DFT (r2SCAN) run on low-density a-InGaZnO4 model with ρ = 4.75 g·cm⁻³, Zn atom (bonded to 5 O at 1.91 to 2.35 Å), pristine structure from quench run 8 (remark: such values missed their lab check; a learned potential made the glass) finished: C_Q (e²qQ/h) of ⁶⁷Zn = -33.2 MHz, quadrupolar asymmetry parameter η_Q = 0.84